DFT results

Formula	Case	Theory	Remark	Formation energy (charge 0) [eV]
nitrogen substituting for oxygen in amorphous indium zinc oxide with In:Zn = 2:1	O site with bond lengths of 1.94, 2.03 Å (O–Zn) and 2.19, 2.20 Å (O–In) before defect formation, εF at the CBM, μ = ½E(N₂) and ½E(O₂)	DFT-r2SCAN	a learned potential made the glass; not checked against measurements, and a related check on crystals missed; a single hole may be bound too weakly; one site in one model	4.64